First-principles data

amorphous mixed oxide of indium, gallium and zinc in the atomic proportions 2:1:3, O atom (bonded to 2 In, 1 Ga and 1 Zn; 3.57 Å from the defect) at interstitial H (charge +1; as a hydroxyl; nearest metals Ga at 2.4 Å, In at 2.6 Å, In at 2.7 Å, In at 2.8 Å and In at 3.1 Å); r²SCAN (remark: such values missed their lab check; a learned potential made the glass); quadrupole coupling C_Q of ¹⁷O: -3.39 MHz; field-gradient asymmetry η: 0.69
the gas-phase ion-pair formation e⁻ + CH3CHF2 → CHF2CH2⁺ (rearranged) + H⁻ + e⁻, parent molecule: 1,1-difluoroethane; ωB97M-V//ωB97X-D3(BJ) (remark: not checked against measurements); thermochemical threshold energy at 0 K: 11.13 eV
gaseous ZrCp(NH2)3, name: triamido(cyclopentadienyl)zirconium; PBE0-D3(BJ)//ωB97X-D3(BJ) (remark: not checked against measurements); vertical ionization energy: 8.17 eV; adiabatic ionization energy: 7.56 eV
AlH₃(N(CH₃)₃)* decomposition to AlH₃* and N(CH₃)₃* over W(110); RPBE//rev-vdW-DF2 (remark: the barrier may be too low, as DFT didn't follow the whole path; it probably has a faster way to split); activation barrier from the adsorbed reactant: 1.56 eV; energy of the transition state relative to the gas-phase reactant: -1.37 eV
a-InGaZnO₄ model prepared by cooling at 270 K/ps, In atom (bonded to 5 O; to 6 O without the defect; 2.59 Å from the defect) at an O vacancy holding two H (charge +2; as one H on metal and a hydroxyl; the missing O was bonded to 2 In and 2 Ga; nearest metals Ga at 1.8 Å, In at 2.0 Å, Ga at 2.4 Å, In at 2.6 Å and In at 3.7 Å); r²SCAN (remark: not checked against measurements; a learned potential made the glass; without the cell's charged background, about 0.2 eV higher per unit of positive charge; with the core hole its sign may differ); initial-state In 1s binding-energy shift (relative to its element's mean in the defect-free film): 0.64 eV; initial-state In 1s binding-energy shift (relative to the same atom without the defect): 0.31 eV
adsorbed layer of (CH₃)₃CN on Si-terminated TaSi₂(10-12), surface cell area 2.04 nm²; rev-vdW-DF2 (remark: not checked against measurements; the surface itself rearranges; a forced packing, past saturation; may be far too high, as forms that rebuild the surface were set aside); mean formation energy per adsorbate (4.9 per nm², against CH4(g), NH3(g) and H2(g)): 3.11 eV
the gas-phase reaction Al(CH2CHCH2)I2 → Al(CH2CHCH)I + HI; transition-state theory on PBE0-D3(BJ) with Lindemann falloff (remark: the same calculation in ωB97M-V missed its lab check on main-group rates; the saddle lies below the separated products); log10 of the rate constant in s⁻¹ (300 °C, in 100 Pa of N2): -6.5
bare silicon (001) surface with a 2×1 reconstruction, band of the Si-H stretch of SiH3 bonded to Si (the higher in wavenumber of 2 such; one mode per cell) at the reacting site after the step Si2H6(g) → Si2H5* + H* (at the two atoms of one dimer (bare Si and bare C)), cell area 2.4 nm²; rev-vdW-DF2 (remark: not checked against measurements; the product may have lower forms); infrared intensity (per cell, field normal to the surface): 0.8 km/mol
Sc substituting for Al at the 180° domain wall on (10-10) in wurtzite AlN, zigzag inversion domain boundary (IDB*), charge state q = 0, one defect per 93 Å² of wall, planar wall motion; r2SCAN on r2SCAN+rVV10 geometries (remark: not checked against measurements); barrier for the wall to step through the defect (easier direction): 3.089 eV; barrier for the wall to step through the defect (harder direction): 3.205 eV; highest overall climb for the wall to pass the defect (easier direction): 3.184 eV; highest overall climb for the wall to pass the defect (harder direction): 3.205 eV; barrier for the same area of wall without the defect: 3.110 eV
amorphous mixed oxide of indium, gallium and zinc in the atomic proportions 2:2:1, O atom (of a hydroxyl; neighbours In at 2.08 Å (which has 5 O), In at 2.26 Å (6 O), In at 2.59 Å (5 O); H at 0.986 Å; 0.99 Å from the defect) at interstitial H (charge -1; as a hydroxyl; nearest metals In at 2.6 Å, In at 2.6 Å, In at 2.7 Å, Ga at 2.8 Å and In at 2.8 Å); r²SCAN (remark: not checked against measurements; a learned potential made the glass; it may ionize in a larger cell; metals trap two of the electrons, and in HSE06 such forms are almost never as stable as charge +1; without the cell's charged background, about 0.2 eV higher per unit of positive charge; with the core hole its sign may differ); initial-state O 1s binding-energy shift (relative to its element's mean in the defect-free film): 0.63 eV; initial-state O 1s binding-energy shift (relative to the same atom without the defect): 0.92 eV
aqueous [Co(C₂H₃O₃)(H₂O)₄]⁺ ion, octahedral, quartet, ligand bound by 1 alcohol OH and 1 carboxyl O, protonated at coordinated alcohol O; ligand, in any protonation state: glycolate; B3LYP-D4/C-PCM with no outer waters; bond length from Co to the ligand's carboxyl O: 2.047 Å; bond length from Co to the ligand's alcohol OH: 2.141 Å; shortest bond length from Co to water: 2.118 Å; longest bond length from Co to water: 2.139 Å
gaseous AlMe2(nPr), name: dimethyl(propyl)aluminium; r2SCAN-D4//ωB97X-D3(BJ) (remark: not checked against measurements; the ion is at best metastable); adiabatic electron affinity: 0.13 eV; anion vertical detachment energy: 0.82 eV
the gas-phase dissociation CF3OCF=CF2 → CF3OCFCF + F, parent molecule: perfluoro(methyl vinyl ether); PBE0-D3(BJ)//ωB97X-D3(BJ) (remark: not checked against measurements); bond dissociation energy at 0 K: 5.38 eV
bare Cu(111) slab, RuO4 adsorbed on a full inhibitor layer of 1-hexyne (bound by BuCCH → C6H9* + ½ H2; 6.1 per nm²), less one molecule per cell,, 1.48 nm² supercell; r2SCAN+rVV10 (remark: not checked against measurements; the inhibitors move aside, over an unknown barrier); molecular adsorption energy (negative if bound): -3.69 eV
ionizing electron–AlCl(AsH₃) collision in the gas phase that yields the AlCl cation, a neutral AsH₃ fragment and 2 free electrons; ωB97M-V//ωB97X-D3(BJ) (remark: not checked against measurements); thermochemical threshold energy at 0 K: 9.35 eV
amorphous mixed oxide of indium, gallium and zinc in the atomic proportions 1:4:1, Ga atom (bonded to 5 O at 1.89 to 2.00 Å), defect-free, melt-quenched sample 2; HSE06 on r2SCAN geometries (remark: such values missed their lab check; a learned potential made the glass); quadrupole coupling C_Q of ⁷¹Ga: 12.0 MHz